First-principles data

When Zr₂Hf₃Ir [R3̄m] is calculated with DFT-PBEsol, the single-crystal elastic constant C33 is 256.3 GPa, the single-crystal elastic constant C44 is 62.71 GPa, the νH is 0.306, the longitudinal wave speed cL in a polycrystal is 4.194 km s⁻¹, the vt (polycrystal) is 2.219 km s⁻¹ and the θD^el is 269.2 K.